DFT results

[PBEsol] Al2 As1 B3 P4 [Cm] (remark: doubtful: it relaxed to a cell whose proportions differ from the given one's by over 8%): density of states within about 0.4 eV of the Fermi level = 0.134 states/eV per atom
[PBEsol] Fe3CoAl4 [P4/mmm], Pb substituting for Al (next to 4 Co and 4 Fe), 1 in 16: density of states within about 0.4 eV of the Fermi level = 0.941 states/eV per atom, spin polarisation near the Fermi level = -46.88 %, net spin moment of the cell = 6.804 μB, largest spin moment on one atom = 0.747 μB
[MN12-L] Mg1 Ru1 Si4 [Fmmm], neutral Si self-interstitial, 24-atom cell (remark: doubtful: the cell, or its vacuum, may be too small for this result): density of states within about 0.4 eV of the Fermi level = 0.179 states/eV per atom
[BEEF-vdW] Cu2 O3 Sr1 [Cmmm]: density of states within about 0.4 eV of the Fermi level = 0.309 states/eV per atom